Relaxed structures from a DFT study of gaseous Co(CO)2(NO)(thf); name: dicarbonyl(nitrosyl)(tetrahydrofuran)cobalt

They can include metastable forms and fragments. An ion may have rearranged or come apart. Learned potentials proposed many of the starting structures.

The neutral form of Co(CO)2(NO)(thf) (6 C, 1 Co, 8 H, 1 N and 4 O atoms, singlet), relaxed in ωB97X-D3(BJ):
20
pbc="F F F"
Co 0.557 -1.791 1.014
C -0.943 -2.66 0.403
O -1.861 -3.262 0.091
C 1.926 -2.494 -0.007
O 2.779 -2.989 -0.578
N 0.762 -1.589 2.706
O 0.878 -1.496 3.873
C -0.478 2.28 -0.19
C -0.241 1.679 -1.597
C -0.057 0.18 -1.333
O 0.346 0.095 0.038
C -0.443 1.065 0.742
H -1.435 2.815 -0.113
H 0.321 2.988 0.071
H 0.661 2.107 -2.057
H -1.082 1.862 -2.281
H 0.726 -0.298 -1.939
H -1.002 -0.378 -1.467
H -1.452 0.648 0.914
H 0.039 1.239 1.712

The cation of Co(CO)2(NO)(thf) (6 C, 1 Co, 8 H, 1 N and 4 O atoms, charge +1, doublet), relaxed in ωB97X-D3(BJ):
20
pbc="F F F"
Co 1.613 -0.138 -1.075
C 2.013 1.737 -1.394
O 2.276 2.809 -1.616
C 3.18 -0.618 0.023
O 4.059 -0.865 0.679
N 1.954 -1.058 -2.596
O 2.418 -1.172 -3.629
C -2.08 0.679 1.007
C -1.856 -0.806 1.308
C -0.915 -1.229 0.192
O -0.109 -0.036 -0.082
C -0.701 1.138 0.561
H -2.438 1.246 1.877
H -2.81 0.805 0.192
H -1.374 -0.938 2.29
H -2.785 -1.392 1.304
H -0.228 -2.044 0.463
H -1.45 -1.489 -0.735
H -0.715 1.953 -0.177
H -0.054 1.416 1.408

The anion of Co(CO)2(NO)(thf) (6 C, 1 Co, 8 H, 1 N and 4 O atoms, charge -1, doublet), relaxed in ωB97X-D3(BJ):
20
pbc="F F F"
Co -0.28 -2.411 0.491
C -1.779 -3.032 -0.199
O -2.761 -3.438 -0.674
C 0.877 -2.794 -0.783
O 1.622 -3.034 -1.645
N -0.03 -1.607 1.976
O 0.134 -1.01 3.002
C -0.785 1.458 0.382
C -0.405 0.884 -1.003
C 1.115 1.094 -1.069
O 1.397 2.17 -0.175
C 0.562 1.924 0.956
H -1.25 0.697 1.025
H -1.482 2.306 0.283
H -0.913 1.431 -1.813
H -0.66 -0.184 -1.083
H 1.49 1.375 -2.065
H 1.64 0.18 -0.733
H 1.004 1.133 1.588
H 0.503 2.856 1.541

The neutral form of Co(CO)2(thf) (6 C, 1 Co, 8 H and 3 O atoms, doublet), relaxed in ωB97X-D3(BJ):
18
pbc="F F F"
Co 1.454 -0.266 -1.796
C 1.171 0.802 -3.201
O 1.052 1.453 -4.144
C 2.726 -1.504 -1.591
O 3.573 -2.283 -1.531
C -0.708 -0.072 1.995
C -1.762 0.527 1.058
C -0.925 0.927 -0.151
O 0.152 -0.034 -0.199
C 0.205 -0.806 1.02
H -1.131 -0.742 2.758
H -0.153 0.728 2.512
H -2.3 1.38 1.496
H -2.504 -0.238 0.776
H -0.487 1.933 -0.037
H -1.463 0.883 -1.108
H -0.156 -1.825 0.801
H 1.255 -0.865 1.34

The cation of Co(CO)2(thf) (6 C, 1 Co, 8 H and 3 O atoms, charge +1, triplet), relaxed in ωB97X-D3(BJ):
18
pbc="F F F"
Co 1.345 -0.154 -1.66
C 1.028 -0.57 -3.523
O 0.836 -0.812 -4.605
C 3.266 0.111 -1.637
O 4.381 0.266 -1.614
C -0.993 -0.48 1.895
C -1.623 0.765 1.264
C -0.548 1.224 0.293
O 0.102 -0.017 -0.146
C -0.3 -1.137 0.712
H -1.732 -1.15 2.357
H -0.258 -0.199 2.665
H -1.867 1.544 1.999
H -2.547 0.504 0.723
H 0.219 1.848 0.777
H -0.934 1.734 -0.602
H -0.98 -1.775 0.127
H 0.606 -1.701 0.975

The anion of Co(CO)2(thf) (6 C, 1 Co, 8 H and 3 O atoms, charge -1, triplet), relaxed in ωB97X-D3(BJ):
18
pbc="F F F"
Co 1.324 2.009 1.133
C 0.429 3.299 0.311
O -0.169 4.147 -0.239
C 2.195 0.701 1.948
O 2.762 -0.18 2.481
C 0.475 -1.207 -0.712
C -0.414 -0.091 -1.309
C -1.634 -0.074 -0.376
O -1.704 -1.386 0.183
C -0.349 -1.718 0.481
H 1.452 -0.821 -0.387
H 0.646 -2.012 -1.445
H -0.713 -0.332 -2.341
H 0.1 0.882 -1.313
H -2.589 0.129 -0.885
H -1.486 0.671 0.428
H -0.034 -1.208 1.41
H -0.293 -2.807 0.634
